DFT results

PBEsol Born charges run on AlN(10-10), with one NH2 on each top Al and one H on each top N, cell's unreacted N-H bonds (5, held in place) around the step N-H* + MoO2Cl2 → N-MoO2Cl* + HCl, 0.9 nm² cell (remark: not checked against measurements; rough, from few k-points) finished: total stretching-mode intensity IIR before the reaction step (surface-normal field) = 114 km/mol
PBEsol Born charges run on Ge(100)-(2×1), with one OH and one H on each dimer, and every OH on the same side of the row, cell's unreacted O-H bonds (1, held in place) around the step O-H* + Hf(NEtMe)4 → O-Hf(NEtMe)3* + HNEtMe, 1.3 nm² cell (remark: not checked against measurements; rough, from few k-points) finished: total stretching-mode intensity IIR before the reaction step (surface-normal field) = 13 km/mol
PBEsol Born charges run on α-cristobalite SiO2(101) slab bearing 4.9 single silanols (≡Si-OH) per square nanometer of surface, cell's unreacted O-H bonds (6, held in place) around the step O-SiH3* + H2O → O-SiH2(OH)* + H2 (earlier: SiH3(NiPr2) binds at O-H and loses NiPr2 as HNiPr2), cell area 1.6 nm² (remark: not checked against measurements; rough, from few k-points) finished: total stretching-mode intensity IIR before the reaction step (surface-normal field) = 37 km/mol
PBEsol Born charges run on Si(110) surface with all other sites capped by H, cell's unreacted Si-H bonds (7, held in place) around the step SiHCl3(g) → SiCl3* + H* (at two bonded surface atoms (bare Si and bare Si)), cell area 1.3 nm² (remark: not checked against measurements; rough, from few k-points) finished: total stretching-mode intensity IIR before the reaction step (surface-normal field) = 50 km/mol
PBEsol Born charges run on (000-1)-oriented 4H-SiC with bilayer surface steps and an adlayer of H, cell's unreacted Si-H bonds (3, held in place) around the step SiH2(g) + H* → SiH3* (at a surface Si atom at a step's edge; with very narrow terraces), cell area 2.6 nm² (remark: not checked against measurements; rough, from few k-points) finished: total stretching-mode intensity IIR before the reaction step (surface-normal field) = 16 km/mol
PBEsol Born charges run on hydroxylated α-Al2O3(0001), with 15.3 bridging OH per nm², cell's unreacted O-H bonds (16, held in place) around the step O-H* + Hf(OMe)4 → O-Hf(OMe)3* + MeOH, 1.4 nm² cell (remark: not checked against measurements; the product may have lower forms; rough, from few k-points) finished: integrated molar absorption coefficient summed over their IR stretching bands (after the step, field normal to the surface) = 99 km/mol
PBEsol Born charges run on β-Si3N4(0001) functionalized with NH2 at 6.0/nm² and NH at 6.0/nm², cell's unreacted N-H bonds (23, held in place) around the step N-H* + SiH2I2 → N-SiH2I* + HI, cell area 1.5 nm² (remark: not checked against measurements; the product may have lower forms; rough, from few k-points) finished: integrated molar absorption coefficient summed over their IR stretching bands (after the step, field normal to the surface) = 209 km/mol